Ti4CrSn3 [P-31m] by DFT-r2SCAN → largest atomic moment 2.72 μB, magnetisation 0.07 T, size of the spin polarisation at Fermi level 31 %, lead of parallel spins over the best other order 17.5 meV per magnetic atom